DFT results

Calculations on cubic Ge(110)/cubic SrZrO₃(100), fit 4 with r2SCAN+rVV10 yield a W_sep of 0.920 J/m2, a shortest nearest-neighbor distance across the interface of 1.88 Å and an interface dipole barrier of 1.93 eV.
With r2SCAN+rVV10, we obtain for orthorhombic RbO(011)/tetragonal AgTcO₄(101) a W_sep of 0.685 J/m2, a shortest nearest-neighbor distance across the interface of 2.32 Å and an interface dipole barrier of -3.16 eV.
With r2SCAN+rVV10, we obtain for the wurtzite-type BeO(112̄0)/Al(001) interface (remark: this method failed a lab check: a work of adhesion's change between two substrates) a W_sep of 0.330 J/m2, an effective work of adhesion min(W_sep, 2γ_metal) of 0.332 J/m2 and a contact angle of 136 °.
Calculations on cubic NaCl(110)/α-SnWO₄(010) with r2SCAN+rVV10 yield a W_sep of 0.263 J/m2, a shortest nearest-neighbor distance across the interface of 2.96 Å and an interface dipole barrier of -0.164 eV.
Calculations on perovskite CaSnO₃(010)/orthorhombic BaTiO₃(100) with r2SCAN+rVV10 yield a W_sep of 2.84 J/m2, a shortest nearest-neighbor distance across the interface of 1.93 Å and an interface dipole barrier of -1.88 eV.
Calculations on c-BN(100)/tetragonal PbTiO₃(100) with r2SCAN+rVV10 yield a W_sep of 2.99 J/m2, a shortest nearest-neighbor distance across the interface of 1.37 Å and an interface dipole barrier of 0.426 eV.
Calculations on tetragonal CdGeAs₂(110)/InSe(0001) (P6₃/mmc) with r2SCAN+rVV10 yield a W_sep of 0.205 J/m2, a shortest nearest-neighbor distance across the interface of 3.36 Å and an interface dipole barrier of 0.0193 eV.
Calculations on cubic SrS(100)/tetragonal Ba₂SnO₄(001) with r2SCAN+rVV10 yield a W_sep of 1.11 J/m2, a shortest nearest-neighbor distance across the interface of 2.65 Å and an interface dipole barrier of 1.68 eV.
With r2SCAN+rVV10, we obtain for Pnma CaTiO3(010) on P42/nmc HfO2(100) a W_sep of 1.96 J/m2, a shortest nearest-neighbor distance across the interface of 1.89 Å and an interface dipole barrier of 0.973 eV.
Calculations on the monoclinic tungsten trioxide-type WO₃(1̄01)/Ir(001) interface with r2SCAN+rVV10 (remark: this method failed a lab check: a work of adhesion's change between two substrates) yield a W_sep of 0.820 J/m2, an effective work of adhesion min(W_sep, 2γ_metal) of 0.819 J/m2 and a contact angle of 140 °.
With r2SCAN+rVV10, we obtain for hexagonal WC(101̄0)/δ-NbN(100) a W_sep of 3.74 J/m2, a shortest nearest-neighbor distance across the interface of 2.01 Å and a contact potential of 2.47 eV.
Calculations on cubic ZnS(110)/orthorhombic K₂PtS₂(011) with r2SCAN+rVV10 yield a W_sep of 0.359 J/m2, a shortest nearest-neighbor distance across the interface of 2.42 Å and an interface dipole barrier of 1.77 eV.
Calculations on fcc Au(111)/trigonal CaI₂(0001) with r2SCAN+rVV10 (remark: this method failed a lab check: work of separation) yield a W_sep of 0.357 J/m2.
With r2SCAN+rVV10, we obtain for hexagonal Mg(0001)/cubic SiGe(110) (remark: this method failed a lab check: work of separation) a W_sep of 1.75 J/m2.
Calculations on hexagonal AuSn(101̄0)/perovskite CaSnO₃(010) with r2SCAN+rVV10 (remark: this method failed a lab check: work of separation) yield a W_sep of 1.14 J/m2.
With r2SCAN+rVV10, we obtain for orthorhombic AuSn₄(010)/trigonal La₂O₃(0001), fit 2 (remark: this method failed a lab check: work of separation) a W_sep of 0.567 J/m2.